Calculated properties

NiClI, 2D slab, -0.5% biaxial strain in its plane by vdW-DF2 → largest spin moment on one atom 1.383 μB, energy relative to the unstrained cell 0.336 meV/atom, mean in-plane stress, positive in tension -0.257 N/m
cubic LiFeO2 (lithium iron(III) oxide) (Fd-3m, no. 227) by DFT-r2SCAN → largest spin moment on one atom 4.120 μB [measured: LiFeO2 (tetragonal, I41/amd): ordered moment 4.5 μB (for Fe, 77 K)]